DFT results

Task: estimate the MACE-MPA-0 (machine-learned potential) result for FeCo₃PdNi₃ (P4mm).
Answer: atomic volume 12 Å^3/atom

Task: estimate the PBEsol result for Sn₄SSeTe₂ (P1̄).
Answer: cell parameter a 4.298 angstrom, unit cell dimension b 7.395 angstrom, lattice parameter c 7.436 angstrom, density ρ 6.271 g/cm3, mean nearest-neighbour distance 2.969 angstrom and mean Sn–neighbor distance (6 nearest neighbors) 3.034 angstrom